Within DFT-r2SCAN, fcc rhodium (100) surface with one adsorbed titanium atom per cell (116 Å² surface cell) (remark: not checked against measurements) is found to have a k∥-conserving fraction of electron reflection of 0.75 and a proportion of electrons scattered into another band on reflection of 0.30.
Within DFT-r2SCAN, bcc Mo(100) with one adsorbed N atom per cell (159 Å² surface cell) (remark: not checked against measurements; the bare face reconstructs in this cell) is found to have a k∥-conserving fraction of electron reflection of 0.66 and a proportion of electrons scattered into another band on reflection of 0.42.